At the DFT (PBEsol) level, perovskite CaTiO3 with 4 Zr for Ti in 8 formula units (one quasi-random cell, stress-free, space group P1, pseudocubic axes a ≤ b ≤ c) (remark: not checked against measurements; the cell is polar, so this may be a frozen ferroelectric's response; includes local shifts around the defects) shows a formal-charge ionic polarization of 8.8 μC/cm2.
At the DFT-LDA level, anatase-phase TiO₂ doped with 1 Ti-site and 1 interstitial Mg per 8-formula-unit cell (lowest arrangement found, stress-free, space group P1, the ideal anatase cell's axes a ≤ b) (remark: not checked against measurements; the cell is polar, so this may be a frozen ferroelectric's response; includes local shifts around the defects) shows a formal-charge ionic polarization of 8.9 μC/cm2.
At the DFT (PBEsol) level, Al-substituted rutile TiO₂ (8-f.u. supercell, 2 Al_Ti, 1 oxygen vacancy) (lowest arrangement found, (110) film clamped to the lattice of RuO2, space group Cm, the ideal rutile cell's axes a ≤ b) (remark: not checked against measurements; the cell is polar, so this may be a frozen ferroelectric's response; undoped rutile TiO2 comes out much too soft; includes local shifts around the defects) shows a formal-charge ionic polarization of 18.8 μC/cm2.
According to DFT (PBEsol), perovskite SrTiO₃ with 2 substitutional Ga_Ti and 1 V_O in 4 formula units (lowest arrangement found, stress-free, space group Amm2, pseudocubic axes a ≤ b ≤ c) (remark: not checked against measurements; the cell is polar, so this may be a frozen ferroelectric's response; omits the quantum motion that keeps real SrTiO3 non-polar; includes local shifts around the defects) has a formal-charge ionic polarization of 6.2 μC/cm2.
According to DFT-LDA, the 8-formula-unit CaTiO₃ perovskite supercell with 6 Hf substituted for Ti (one quasi-random cell, stress-free, space group P1, pseudocubic axes a ≤ b ≤ c) (remark: not checked against measurements; the cell is polar, so this may be a frozen ferroelectric's response; includes local shifts around the defects) has a formal-charge ionic polarization of 5.0 μC/cm2.
According to DFT-LDA, perovskite CaTiO₃ containing 1 Ca vacancy and 2 interstitial H per 8 formula units (lowest arrangement found, stress-free, space group P1, pseudocubic axes a ≤ b ≤ c) (remark: not checked against measurements; the cell is polar, so this may be a frozen ferroelectric's response; includes local shifts around the defects) has a formal-charge ionic polarization of 14.3 μC/cm2.
At the r2SCAN+rVV10 level, a (110) superlattice of perovskite SrTiO3 and CaZrO3 (1 and 1 cation planes in turn, stress-free, space group Ccc2, pseudocubic axes a ≤ b) (remark: not checked against measurements; the cell is polar, so this may be a frozen ferroelectric's response; omits the quantum motion that keeps real SrTiO3 non-polar) shows a formal-charge ionic polarization of 27.1 μC/cm2.
At the DFT (PBEsol) level, rutile-structured TiO₂ with Ti-site Zr substitution (4 in 8 f.u.) (one quasi-random cell, stress-free, space group P1, the ideal rutile cell's axes a ≤ b) (remark: not checked against measurements; the cell is polar, so this may be a frozen ferroelectric's response; undoped rutile TiO2 comes out much too soft; includes local shifts around the defects) shows a formal-charge ionic polarization of 9.7 μC/cm2.